Cl4 F2 Nb1 Rb2 in C2/m, No. 12 / r²SCAN+rVV10 / m_e* (DOS): 9.6 m₀ / conduction band effective density of states N_c at 300 K: 7.4e+20 cm⁻³ / spacing of the two lowest conduction bands in the spin channel of the CBM: 0.01 eV / hole DOS effective mass: 17 m₀ / effective valence band density of states (300 K): 1.8e+21 cm⁻³ / VB1–VB2 splitting in the spin channel of the VBM: 2.31 eV
Ge2 O6 Ti1 in C2/c, No. 15 / DFT (r2SCAN) / m_e* (DOS): 4.0 m₀ / conduction band effective density of states N_c at 300 K: 2e+20 cm⁻³ / energy separation to the next conduction band: 0.03 eV / effective mass (holes): 3.2 m₀ / hole DOS effective mass: 4.3 m₀ / effective valence band density of states (300 K): 2.2e+20 cm⁻³
Fe1 O3 Y1 in R-3c, No. 167 / r²SCAN+U / m_e* (DOS): 27 m₀ / conduction band effective density of states N_c at 300 K: 3.4e+21 cm⁻³ / spacing of the two lowest conduction bands in the spin channel of the CBM: 0.06 eV / effective mass (holes): 1.2 m₀ / hole DOS effective mass: 3.2 m₀ / effective valence band density of states (300 K): 1.4e+20 cm⁻³
F4 K1 Mg1 Tl1 in I4mm, No. 107 / DFT (r2SCAN) / m_e* (DOS): 3.1 m₀ / conduction band effective density of states N_c at 300 K: 1.4e+20 cm⁻³ / energy separation to the next conduction band: 1.65 eV / effective mass (holes): 1.2 m₀ / hole DOS effective mass: 4.8 m₀ / effective valence band density of states (300 K): 2.6e+20 cm⁻³
Ba2 In1 O6 Ru1 in P-3m1, No. 164 / DFT (r2SCAN) / m_e* (DOS): 5.3 m₀ / conduction band effective density of states N_c at 300 K: 3.1e+20 cm⁻³ / spacing of the two lowest conduction bands in the spin channel of the CBM: 0.00 eV / effective mass (holes): 4.9 m₀ / hole DOS effective mass: 4.2 m₀ / effective valence band density of states (300 K): 2.2e+20 cm⁻³
O1 Rb6 Se2 in P-3m1, No. 164 / r²SCAN+rVV10 / m_e* (DOS): 0.33 m₀ / conduction band effective density of states N_c at 300 K: 4.7e+18 cm⁻³ / energy separation to the next conduction band: 1.91 eV / effective mass (holes): 24 m₀ / hole DOS effective mass: 25 m₀ / effective valence band density of states (300 K): 3.1e+21 cm⁻³
F6 Hf1 K1 Tl1 in P-31c, No. 163 / DFT (r2SCAN) / m_e* (DOS): 1.0 m₀ / conduction band effective density of states N_c at 300 K: 2.6e+19 cm⁻³ / energy separation to the next conduction band: 1.32 eV / effective mass (holes): 1.8 m₀ / hole DOS effective mass: 1.7 m₀ / effective valence band density of states (300 K): 5.3e+19 cm⁻³
Ca2CmSbO6 in Pc, No. 7 / DFT (r2SCAN) / m_e* (DOS): 0.42 m₀ / conduction band effective density of states N_c at 300 K: 6.7e+18 cm⁻³ / spacing of the two lowest conduction bands in the spin channel of the CBM: 0.34 eV / energy separation to the opposite-spin conduction band minimum: 0.07 eV / effective mass (holes): 11 m₀ / hole DOS effective mass: 5.7 m₀
B2 Ca3 N4 in Pnnm, No. 58 / DFT (r2SCAN) / m_e* (DOS): 0.45 m₀ / conduction band effective density of states N_c at 300 K: 7.7e+18 cm⁻³ / energy separation to the next conduction band: 0.80 eV / effective mass (holes): 1.1 m₀ / hole DOS effective mass: 1.1 m₀ / effective valence band density of states (300 K): 3.1e+19 cm⁻³
B2 Cu2 O6 Sr1 in I4/mcm, No. 140 / DFT (r2SCAN) / m_e* (DOS): 3.2 m₀ / conduction band effective density of states N_c at 300 K: 1.4e+20 cm⁻³ / spacing of the two lowest conduction bands in the spin channel of the CBM: 0.37 eV / effective mass (holes): 4.9 m₀ / hole DOS effective mass: 11 m₀ / effective valence band density of states (300 K): 9.4e+20 cm⁻³
Co1 F6 Li1 Na2 in I4/m, No. 87 / r²SCAN+U / m_e* (DOS): 8.0 m₀ / conduction band effective density of states N_c at 300 K: 5.7e+20 cm⁻³ / energy separation to the next conduction band: 0.11 eV / effective mass (holes): 6.3 m₀ / hole DOS effective mass: 13 m₀ / effective valence band density of states (300 K): 1.1e+21 cm⁻³
Cr1 Cs1 P2 S3 Se4 in C2, No. 5 / r²SCAN+rVV10 / m_e* (DOS): 6.2 m₀ / conduction band effective density of states N_c at 300 K: 3.9e+20 cm⁻³ / spacing of the two lowest conduction bands in the spin channel of the CBM: 0.01 eV / effective mass (holes): 5.2 m₀ / hole DOS effective mass: 5.2 m₀ / effective valence band density of states (300 K): 3e+20 cm⁻³